compound & system & functional & remark & result \\
\hline
V_O near the a-HfO$_{2}$/a-InGaZn$_{4}$O$_{7}$ interface & 2.7 Å into the amorphous InGaZn4O7 from interface 1, total charge 0, reaction: the O vacancy + H2 → 2 H on its cations & r2SCAN & one path at one site in one model; may include a change elsewhere in the stack; a lower spin state wasn't relaxed; only H's modes are counted; not checked against measurements & vibrational zero-point term in the forward activation barrier for ¹H -0.128 eV; zero-point energy of the transition state minus that of the reactant state, with deuterium -0.090 eV; zero-point energy correction to the reverse barrier for hydrogen -0.168 eV; zero-point shift of the backward barrier, ²H -0.119 eV; ZPE correction to ΔE$_{rxn}$ with ordinary hydrogen (protium) 0.040 eV; ZPE(final state) − ZPE(initial state), D isotope 0.028 eV \\
TaCl$_{3}$* + NH$_{3}$* formation from Ta(NH$_{3}$)Cl$_{3}$* on the (10$\bar{1}$1) plane of ε-TaN with a terminating N layer & - & RPBE//rev-vdW-DF2 & this method puts whole depositions too far uphill & energy of reaction with all species adsorbed separately -0.66 eV \\
TiBr$_{4}$(ads) + AlH$_{3}$(ads) → AlH$_{3}$Br(ads) + TiBr$_{3}$(ads) on Al-terminated γ-TiAl(110) & - & optB88-vdW//rev-vdW-DF2 & the same calculation in rev-vdW-DF2 missed its lab check; a lower path, on which other bonds change too, may exist & activation barrier with respect to the separately adsorbed reactants 0.93 eV \\
an isolated pair of neutral Na and Zn atoms & lowest electronic state found, relative to the separate atoms & scalar-relativistic LDA & not checked against measurements & E$_{int}$ at R = 0.45 Å 888.0 eV; E$_{int}$ at R = 0.5 Å 651.8 eV; E$_{int}$ at R = 0.6 Å 374.1 eV; E$_{int}$ at R = 0.7 Å 229.2 eV; E$_{int}$ at R = 0.8 Å 141.0 eV; E$_{int}$ at R = 0.9 Å 85.37 eV \\
atomic silicon on Al(111) & 2.0 Si atoms per nm², energetically preferred site & r2SCAN+rVV10 on rescaled rev-vdW-DF2 geometries & the same calculation in rev-vdW-DF2 missed its lab check on pure metals & adsorption energy (Si taken from solid Si, negative if exothermic) 0.74 eV \\
the aqueous reaction C6H15FSi4 (SMILES F[Si]12C[SiH]3C[SiH](C[SiH](C3)C1)C2) + H2O → C6H17FOSi4 (SMILES C[SiH]1C[SiH]2C[SiH](C1)C[Si](O)(F)C2) & undissociated molecules at 1 mol/L in pure water, no explicit solvent & DLPNO-CCSD(T)/CBS//B3LYP-D4 plus ωB97M-V/SMD solvation & checked against only a few measurements & Gibbs free energy of reaction at 25 °C -57.5 kJ/mol \\
SiGe (F-43m) with Sn on 6.25% of the Ge sites (1.5×10²¹ cm⁻³) & ordered alloy, periodic array of neutral dopants, at the undoped r2SCAN lattice, no spin-orbit coupling & TASK on r2SCAN geometries & not checked against measurements & no. of free carriers per dopant (host conduction or valence band) 0.00 \\
reaction MoCp2* + H* → Mo(Cp)* + CpH* on Mo(111) & - & r2SCAN+rVV10//rev-vdW-DF2 & the same calculation in rev-vdW-DF2 missed its lab check; the saddle is only one stage's, and another may be higher; DFT didn't follow the whole path & activation barrier with respect to the separately adsorbed reactants 1.50 eV \\
atomic oxygen occupying a subsurface interstice of cobalt/silicon-terminated CoSi(100) & energetically most favourable site up to 2.15 Å into the slab, at 1.3 O atoms per square nanometre & RPBE on rescaled rev-vdW-DF2 geometries & the same calculation in rev-vdW-DF2 missed its lab check on pure metals & ΔE vs. O(ads) 2.93 eV \\
tetragonal (P42/nmc) ZrO2 with Ge on 6.25% of the cation sites, with the dopants filling adjacent cation planes in turn, normal to the polar phase's c axis & stress-free, Zr30Ge2O64 cell & r2SCAN+rVV10 & - & crystallographic density 6.071 g/cm³; effective polar phonon wavenumber 236 1/cm \\
a stack of orthorhombic Hf0.5Zr0.5O2 between W(001) electrodes & interface 1 & HSE06 & one small model of the interface; this method failed its lab check & E$_{CBM}$(oxide) − E$_{F}$ 1.09 eV \\
the reaction C2H5* → CH3* + CH2* on Ni(111) & - & r2SCAN+rVV10//rev-vdW-DF2 & not checked against measurements & energy of reaction with all species adsorbed separately 0.05 eV \\
amorphous InGaZnO4 (cooled at 3 K/ps) & Ga atom (bonded to 4 O; 3.49 Å from the defect) at interstitial H (charge -1; as a hydroxyl; nearest metals In at 2.5 Å, Zn at 2.6 Å, In at 2.6 Å, Ga at 2.8 Å and Zn at 2.8 Å) & HSE06 on r2SCAN geometries & such values missed their lab check; a learned potential made the glass; it may ionize in a larger cell; metals trap two of the electrons, and in HSE06 such forms are almost never as stable as charge +1 & ⁷¹Ga C_Q 15.2 MHz \\
gaseous Ir(OH)2 & name: dihydroxoiridium & binary-encounter-Bethe (BEB) theory on Hartree-Fock orbitals with an ωB97M-V threshold & not checked against measurements; Hartree-Fock's electronic state may differ from DFT's; a ground state's spin is unsure; spin-contaminated & electron-impact TICS at 10 eV 0.0703 Å²; electron-impact TICS at 12 eV 0.335 Å²; electron-impact TICS at 15 eV 1.19 Å²; electron-impact TICS at 20 eV 2.97 Å²; electron-impact TICS at 30 eV 5.69 Å²; electron-impact TICS at 50 eV 8.06 Å² \\
clean Ru(0001) & reaction Hf(NMe2)4 → Hf(NMe2)3* + NMe2* (Hf(NMe2)4 = tetrakis(dimethylamido)hafnium) at a full inhibitor layer of iodoethane (bound by EtI → C2H4* + I* + ½ H2; 2.5 per nm²), less one molecule per cell,, cell footprint 1.57 nm², gas pressure set to 10 Pa & transition-state theory on r2SCAN+rVV10 & not checked against measurements; the inhibitors move aside, over an unknown barrier; the product can fall back, so it assumes a further step that takes 1 s; with estimated vibrations & log10 of the site-normalized net reaction rate in s⁻¹ at 150 °C, with competing channels neglected -4.3; log10 of the site-normalized net reaction rate in s⁻¹ at 250 °C, with competing channels neglected -7.3; log10 of the site-normalized net reaction rate in s⁻¹ at 350 °C, with competing channels neglected -9.3 \\
reaction SiF$_{2}$Br(g) → SiF$_{2}$(g) + Br(g) & - & r2SCAN-D4//ωB97X-D3(BJ) & not checked against measurements & bond dissociation energy (BDE) at 0 K 2.31 eV \\